{"formula": "PaBi3La12O28", "sg": "C2/m", "xc": "r2SCANh", "volume [Å³/atom]": 16.0}
{"formula": "GdNa3I6", "sg": "C2", "xc": "an estimate of Ce³⁺'s light (r2SCAN+U ΔSCF and a learned potential's force constants, scaled to measurement)", "estimated energy of Ce³⁺'s 5d-4f emission [eV]": 3.12}
{"formula": "Tl2CdSiTe4", "sg": "I-42m", "xc": "r2SCAN+rVV10", "volume [Å³/atom]": 31.5}
{"formula": "CuCoZr2Ge2 (010)", "sg": "Pmc2_1", "xc": "r2SCAN+rVV10", "surface energy [J/m2]": 2.42}